Calculations on ReTeS in F-43m (temperature: 600, bands: hse06, carriers: holes, doping: 19) with strained cells' stresses (r2SCAN+rVV10) yield a P-wave modulus M as provided to AMSET of 154 GPa.
With strained cells' stresses (r2SCAN+rVV10), we obtain for GaAlSb2 in I-42d (temperature: 300, bands: hse06, carriers: electrons, doping: 19) a P-wave modulus M as provided to AMSET of 101 GPa.
With strained cells' stresses (r2SCAN), we obtain for AgCu2PSe4 in I-42m (temperature: 600, bands: hse06, carriers: holes, doping: 19) a P-wave modulus M as provided to AMSET of 91 GPa.
Calculations on Cu2TiSe3 in Pmmn (temperature: 600, bands: hse06, carriers: holes, doping: 19) with strained cells' stresses (r2SCAN+rVV10) yield a P-wave modulus M as provided to AMSET of 53 GPa.
With strained cells' stresses (r2SCAN+rVV10), we obtain for AlPTe4 in P-42c (temperature: 900, bands: hse06, carriers: electrons, doping: 19) a P-wave modulus M as provided to AMSET of 29 GPa.
With strained cells' stresses (r2SCAN), we obtain for Pb3(AsO4)2 in P21/c (temperature: 900, bands: hse06, carriers: electrons, doping: 19) a P-wave modulus M as provided to AMSET of 82 GPa.
Calculations on CaAg2GeTe4 in I-42m (temperature: 900, bands: hse06, carriers: holes, doping: 19) with strained cells' stresses (r2SCAN) yield a P-wave modulus M as provided to AMSET of 45 GPa.
Calculations on Ba8Au4AsP3 in Pm-3m (temperature: 600, bands: hse06, carriers: holes, doping: 19) with strained cells' stresses (r2SCAN+rVV10) yield a P-wave modulus M as provided to AMSET of 77 GPa.
With strained cells' stresses (r2SCAN), we obtain for CdSbAs in Pna21 (temperature: 900, bands: hse06, carriers: electrons, doping: 19) a P-wave modulus M as provided to AMSET of 68 GPa.
Calculations on Tl2InGaTe4 in P4/nbm with strained cells' stresses (r2SCAN+rVV10) yield a P-wave modulus M as provided to AMSET of 49 GPa.
With strained cells' stresses (r2SCAN), we obtain for RbBaYWO6 in F-43m (temperature: 900, bands: hse06, carriers: electrons, doping: 19) a P-wave modulus M as provided to AMSET of 256 GPa.
With strained cells' stresses (r2SCAN+U), we obtain for TlCuO in I-4m2 (temperature: 900, bands: hse06, carriers: electrons, doping: 19) a P-wave modulus M as provided to AMSET of 45 GPa.
Calculations on CuAuSiTe3 in P21 (temperature: 600, bands: hse06, carriers: electrons, doping: 19) with strained cells' stresses (r2SCAN) yield a P-wave modulus M as provided to AMSET of 88 GPa.
With strained cells' stresses (r2SCAN+rVV10), we obtain for CuZnAuSiTe4 in I-4 (temperature: 300, bands: hse06, carriers: electrons, doping: 19) a P-wave modulus M as provided to AMSET of 90 GPa.
Calculations on alpha-SnWO4 (temperature: 900, bands: hse06, carriers: electrons, doping: 19) with strained cells' stresses (r2SCAN+U) yield a P-wave modulus M as provided to AMSET of 144 GPa.
Calculations on KLaSn3Te5 in R3m (temperature: 600, bands: hse06, carriers: electrons, doping: 19) with strained cells' stresses (r2SCAN+rVV10) yield a P-wave modulus M as provided to AMSET of 60 GPa.